Computed values

compound, space group, case, method, maximum change in position of a host atom [Å]
rhombohedral InAlO3, "R3m, #160", "neutral indium interstitial (In(i)), periodic cell with 35 atoms", PBE, 2.387
TaNbC2, P4/mmm, "neutral N interstitial, 32-atom cell", LDA, 0.217